Compound  Symmetry  Case  Method  Result
Ba3Ir(CN)3  P6_3/m, No. 176  temperature: 300  r2SCAN  share of the heat-carrying phonons' scattering that is by four-phonon collisions at 300 K by the Boltzmann equation in r2SCAN 26 %; free path beyond which half of the heat is carried at 300 K by the Boltzmann equation in r2SCAN 32.8 nm
strontium dibromide  Pnma, No. 62  -  r2SCAN+rVV10  share of the heat-carrying phonons' scattering that is by four-phonon collisions at 300 K by the Boltzmann equation in r2SCAN 8 %; lattice thermal conductivity in its best direction at 300 K by the Boltzmann equation in r2SCAN 1.72 W/(m K)
Be2TiO4  P2_12_12, No. 18  temperature: 300  r2SCAN  share of the heat-carrying phonons' scattering that is by four-phonon collisions at 300 K by the Boltzmann equation in r2SCAN 4 %; free path beyond which half of the heat is carried at 300 K by the Boltzmann equation in r2SCAN 41.5 nm
K4HgP2  R-3m  temperature: 300  r2SCAN+rVV10  share of the heat-carrying phonons' scattering that is by four-phonon collisions at 300 K by the Boltzmann equation in r2SCAN 10 %; free path beyond which half of the heat is carried at 300 K by the Boltzmann equation in r2SCAN 30.3 nm